DFT results

Ge (Fd-3m) substitutionally doped with 1.4×10²¹ cm⁻³ P (3.12 at.%), periodic array of neutral dopants, at the undoped r2SCAN lattice, no spin-orbit coupling, conduction band edge taken at L; LAK on r2SCAN geometries (remark: not checked against measurements); zone-folding-corrected Fermi velocity ratio vF(doped)/vF(undoped band): 0.98; spectral weight of the band crossing EF after unfolding: 87 %; site-projected band weight on P (Fermi surface): 8.2 %; wavefunction weight of the undoped band on the replaced atom at kF: 3.1 %
P42/mnm SnO2 with [Ti_Sn] = 1.7×10²¹ cm⁻³ (6.25% of Sn sites), periodic array of neutral dopants, at the undoped r2SCAN lattice, no spin-orbit coupling; HSE06 on r2SCAN geometries (remark: not checked against measurements); CB group velocity divided by that of the pristine host, corrected for supercell folding and taken at the level one electron per impurity atom would reach: 0.90; Bloch spectral weight of the unfolded CB where EF would lie if each dopant donated one electron: 69 %; Ti-derived fraction of the conduction band (CB) at the nominal Fermi level for one electron per impurity: 17 %; fraction of the conduction band on the replaced host atom prior to doping, at the filling level for one electron per dopant: 3.3 %
P42/mnm SnO2 with [P_Sn] = 1.1×10²¹ cm⁻³ (4.17% of Sn sites), periodic array of neutral dopants, at the undoped r2SCAN lattice, no spin-orbit coupling; r2SCAN (remark: not checked against measurements); zone-folding-corrected Fermi velocity ratio vF(doped)/vF(undoped band): 1; spectral weight of the band crossing EF after unfolding: 95 %; site-projected band weight on P (Fermi surface): 2.6 %; wavefunction weight of the undoped band on the replaced atom at kF: 2.2 %
2H-phase MoS2 (P63/mmc) with 12.5% substitution of V for Mo (dopant density 2.3×10²¹ cm⁻³), bulk layered crystal, periodic array of neutral dopants, at the undoped r2SCAN+rVV10 lattice, no spin-orbit coupling; r2SCAN on r2SCAN+rVV10 geometries (remark: not checked against measurements; the band is ill-defined at some k-points); zone-folding-corrected Fermi velocity ratio vF(doped)/vF(undoped band): 1; spectral weight of the band crossing EF after unfolding: 78 %; site-projected band weight on V (Fermi surface): 6.0 %; wavefunction weight of the undoped band on the replaced atom at kF: 7.7 %
InGaZnO4 (space group R3m) doped with 3.1×10²¹ cm⁻³ F on 6.25% of the O sites, crystal with Ga and Zn in separate layers, periodic array of neutral dopants, site beside 1 Ga and 3 Zn, at the undoped r2SCAN lattice, site symmetry 3m, no spin-orbit coupling; TASK on r2SCAN geometries (remark: not checked against measurements; another form is close in energy, and other methods may prefer it); zone-folding-corrected Fermi velocity ratio vF(doped)/vF(undoped band): 1.01; spectral weight of the band crossing EF after unfolding: 97 %; site-projected band weight on F (Fermi surface): 1.2 %; wavefunction weight of the undoped band on the replaced atom at kF: 2.4 %
InGaZnO4 (space group R3m) doped with 3.1×10²¹ cm⁻³ Si on 25% of the Ga sites, crystal with Ga and Zn in separate layers, periodic array of neutral dopants, at the undoped r2SCAN lattice, no spin-orbit coupling; HSE06 on r2SCAN geometries (remark: not checked against measurements); zone-folding-corrected Fermi velocity ratio vF(doped)/vF(undoped band): 0.99; spectral weight of the band crossing EF after unfolding: 91 %; site-projected band weight on Si (Fermi surface): 2.9 %; wavefunction weight of the undoped band on the replaced atom at kF: 4.3 %
SiGe (space group F-43m) doped with 7.3×10²⁰ cm⁻³ Sb occupying 3.12% of the Si sublattice, ordered alloy, periodic array of neutral dopants, at the undoped r2SCAN lattice, no spin-orbit coupling; LAK on r2SCAN geometries (remark: not checked against measurements); zone-folding-corrected Fermi velocity ratio vF(doped)/vF(undoped band): 0.98; spectral weight of the band crossing EF after unfolding: 91 %; site-projected band weight on Sb (Fermi surface): 6.0 %; wavefunction weight of the undoped band on the replaced atom at kF: 1.5 %
InP (space group F-43m) doped with 6.1×10²⁰ cm⁻³ Se occupying 3.12% of the P sublattice, periodic array of neutral dopants, at the undoped r2SCAN+rVV10 lattice, no spin-orbit coupling; HSE06 on r2SCAN geometries (remark: not checked against measurements); zone-folding-corrected Fermi velocity ratio vF(doped)/vF(undoped band): 0.99; spectral weight of the band crossing EF after unfolding: 98 %; site-projected band weight on Se (Fermi surface): 2.5 %; wavefunction weight of the undoped band on the replaced atom at kF: 1.3 %